We ran GGA-PBE on Ga2AlAs2Sb (Cm) and found that its mean atomic volume is 25.8 Å^3/atom. We ran SevenNet-l3i5 (machine-learned potential) on ZrCo6Ge3Si3 (P-6m2) (+2% (0001) biaxial strain) and found that its mean atomic volume is 13.0 Å^3/atom. We ran GGA-PBE on Al4N3F3 (C2) (-2% (001) biaxial strain) and found that its mean atomic volume is 9.7 Å^3/atom. We ran PBE+U on K2MnCrF7 (Imma) and found that its mean atomic volume is 15.7 Å^3/atom.